DFT results

HfZr2 in Cmcm was studied in DFT (r2SCAN), where its DOS(EF) equals 0.69 per eV per atom. Within r2SCAN+rVV10, MgBr2 in P-3m1 is found to have an abs(CQ) for Br of 24.7 MHz and a frequency of the uppermost Br NQR line of 12.4 MHz.